When an O atom (bonded to 1 Ga and 2 Zn; 3.33 Å from the defect) at an O vacancy holding one H (charge +1; as H on metal; the missing O was bonded to 1 In, 1 Ga and 2 Zn; nearest metals Ga at 1.9 Å, In at 2.2 Å, Zn at 2.3 Å, Zn at 2.5 Å and Zn at 3.6 Å) in InGaZnO4 quenched into the amorphous state at 270 K ps⁻¹ is calculated with r2SCAN meta-GGA (remark: not checked against measurements; a learned potential made the glass; includes a lasting rearrangement of the glass; without the cell's charged background, about 0.2 eV higher per unit of positive charge; with the core hole its sign may differ), the O 1s binding energy shift in the initial-state approximation, relative to the O mean in the pristine film is -0.23 eV and the initial-state chemical shift of the O 1s XPS binding energy from the same atom's defect-free value is -0.15 eV.